{"formula": "MgMo2O10P2", "sg": "P1", "xc": "r2SCAN+U and HSE06", "highest polar LO phonon frequency [1/cm]": 1209}
{"formula": "TaSrAsO6", "sg": "P312", "xc": "DFT (r2SCAN)", "remark": "signs depend on the cell's orientation", "r22^ion [pm/V]": -3.50, "r41^ion [pm/V]": -0.43}